* amorphous SiO2 with 4.1 OH groups/nm², surface O atom (bonded to Si, and to W of the adsorbate; 0.5 Å below the adsorbate-free surface's top heavy atom; one of 2 alike) beside the adsorbed product of the step O-H* + O-WCl5* → (O)2WCl4* + HCl (earlier: WCl6 binds at O-H and loses Cl as HCl), adsorbed at an areal density of 0.69/nm²: HSE06 ΔSCF on r2SCAN+rVV10 geometries (remark: its lab check passed, but had no case like this; one small patch, and a learned potential made the glass; the surface is metastable, as it has a lower form; the product may have lower forms) O 1s binding energy (referenced to the vacuum level of the adsorbate-free surface, calibrated to one measured line) 537.72 eV, O 1s CLS relative to the substrate component -0.45 eV
* hydroxyl-covered monoclinic ZrO2(-111) with a bridging OH density of 4.5 × 10¹⁴ cm⁻², surface O atom (bonded to H and Zr, and to Si of the adsorbate; 0.9 Å above the adsorbate-free surface's top heavy atom) beside intact adsorbed Si(nPr)Cl3, adsorbed at an areal density of 0.75/nm²: r2SCAN ΔSCF on r2SCAN+rVV10 geometries (remark: its lab check passed, but had no case like this; partly dissociated, with a bond stretched by over 18%; at best metastable, as a reacted form is lower; a bond of the surface opens) O 1s binding energy (referenced to the vacuum level of the adsorbate-free surface, calibrated to one measured line) 537.20 eV, O 1s CLS relative to the substrate component 2.54 eV, O 1s core-level shift excluding final-state screening, relative to the same line of the substrate 1.19 eV, screening component of the substrate-referenced oxygen 1s binding-energy shift 1.35 eV